Compound  Space group  System  Functional  Remark  Magnetic moment per atom [μ_B/atom]
AgNi2VS4  P-42m  +2% biaxial strain in the (001) plane  rev-vdW-DF2+SOC  -  0.20
Mn2STe  I-42d  -  HSE06  not the ground state  2.50